Mg3AuN in Pm-3m by r²SCAN => density of states at the Fermi energy including spin-orbit interaction 0.24 per eV per atom
Ba3Sn13 in Amm2 by r²SCAN => density of states at the Fermi energy including spin-orbit interaction 0.47 per eV per atom
Ag7Au3Sn in P3m1 by r²SCAN => density of states at the Fermi energy including spin-orbit interaction 0.26 per eV per atom
Mg4RhBi in C2/c by r²SCAN => density of states at the Fermi energy including spin-orbit interaction 0.30 per eV per atom
Ba6NiAgAu2 in R3 by r²SCAN => density of states at the Fermi energy including spin-orbit interaction 0.65 per eV per atom
Ca2PdAuN in P4/mmm by r²SCAN => density of states at the Fermi energy including spin-orbit interaction 0.37 per eV per atom
La4IrPt in C2/m by r²SCAN => density of states at the Fermi energy including spin-orbit interaction 0.90 per eV per atom, cohesive energy E_c including the spin-orbit interaction 5.25 eV/atom
Ta2VFe3 in R-3m by r²SCAN => density of states at the Fermi energy including spin-orbit interaction 0.78 per eV per atom, cohesive energy E_c including the spin-orbit interaction 5.71 eV/atom